LaRhPF [P4/nmm], (100) slab, 5.8 Å slab | HSE06 hybrid DFT (remark: doubtful: it includes the strain energy of another functional's geometry) | surface energy per unit area 1.18 J/m2
MgCdSSe [Pmn2₁], (100) slab, 10.4 Å slab | GGA-PBEsol | theoretical minimum vertical band gap 2.208 eV
SnGe5 [P21/m], (010) surface, 6.2 Å film, hydrogen-capped | HSE06 hybrid DFT (remark: doubtful: it includes the strain energy of another functional's geometry) | surface energy γ relative to the bulk crystal and gas-phase H₂ 0.290 J/m2
Sr3MnSnO7 [I4mm] | r2SCAN+rVV10 (remark: not the ground state) | electronic DOS in a window of about ±0.4 eV centered on the Fermi energy 0.287 states/eV per atom | spin polarisation near the Fermi level 16.66 % | maximum atom-resolved spin moment 2.612 μB
Au5Sn2Sb2 [C2/m], (010) surface, 4.4 Å film | HSE06 hybrid DFT | theoretical band-gap energy 0.00 eV
Sr4Cu3AgZn2 [Cm] | DFT-LDA | mean atomic volume 22.8 A^3/atom
TaOCl₂Br [C2/m], substitutional S on the Cl site (S(Cl)) (2-fold site), 1 of 12 replaced | optB88-vdW (remark: doubtful: it includes the strain energy of another functional's geometry) | substitution energy E_sub 2.30 eV
BaPd3Ge [Imma], neutral Pd vacancy (site 2 of 2), 30-atom cell | r2SCAN meta-GGA | mean radial shift ⟨Δr⟩ of the defect's first neighbours (negative if inward) 0.015 Å | largest displacement of a host atom 0.143 Å
BaSr₂TeS₂ [Cc] | HSE12s | compression modulus 42 GPa
LaAuZn₂Ge [I4mm], (100) slab, 8.5 Å slab | AM05 | electronic DOS in a window of about ±0.2 eV centered on the Fermi energy 0.491 states/eV per atom
TiAu2 [I4/mmm], Lu substituting for Au, 1 in 18 | optB88-vdW | electronic DOS in a window of about ±0.4 eV centered on the Fermi energy 0.803 states/eV per atom | spin polarisation near the Fermi level 29.18 % | total spin moment per cell 6.616 μB | maximum atom-resolved spin moment 0.962 μB
HfTiSi [P4/nmm], (100) surface, 11.2 Å film | GGA-PBEsol | electronic DOS in a window of about ±0.2 eV centered on the Fermi energy 1.059 states/eV per atom